MS1 run on Pr2Mn4Si3Ge (#38) (remark: doubtful: it includes the strain energy of another functional's geometry) finished: energy of mixing from PrMn2Si2 and PrMn2Ge2 in the I4/mmm structure = 0.028 meV/atom